First-principles data

We ran r2SCAN+D4 on Al$_3$AgP$_2$Se$_2$ (#115) (in the AgAl$_3$As$_2$Se$_2$ lattice) (remark: doubtful) and found that its hole effective mass (harmonic mean over directions) is 0.587 m0.